Computed values

compound  symmetry  case  theory  remark  result
BN  P-6m2  sheet, 5 layers  r2SCAN+rVV10  -  hole eff. mass (directional harmonic avg.) 2.844 m_e
GeWO5  Pmma  -  rVV10  doubtful: the gap is so narrow that the bands may be inverted  hole eff. mass (directional harmonic avg.) 2.416 m_e
magnesium zinc tin oxide (MgZnSn2O6)  R3  -  DFT (PBE)  -  hole eff. mass (directional harmonic avg.) 2.174 m_e; polycrystalline shear modulus in the Voigt-Reuss-Hill approximation 57.90 GPa; polycrystalline Young's modulus (Hill) 152.8 GPa; elastic constant C11 268.3 GPa; elastic constant C12 121.5 GPa; elastic constant C13 77.37 GPa
S3SeSn2  Cm  ultrathin sheet, 3 layers  r2SCAN+rVV10  -  hole eff. mass (directional harmonic avg.) 0.469 m_e
Ge6Hf2Ni3Pt3Zr4  P-4m2  -  DFT (PBEsol)  -  hole eff. mass (directional harmonic avg.) 0.507 m_e; mixing energy relative to Zr2NiPtGe2 and Hf2NiPtGe2 in the P-4m2 structure -0.111 meV per atom
MoS3TeW  Pm  -  r2SCAN+rVV10  -  hole eff. mass (directional harmonic avg.) 0.888 m_e
magnesium cadmium zinc oxide (MgCdZn2O4)  Amm2  -  DFT-LDA  -  hole eff. mass (directional harmonic avg.) 0.452 m_e
ilmenite lithium metaniobate  -  -  DFT (PBE)  -  hole eff. mass (directional harmonic avg.) 1.912 m_e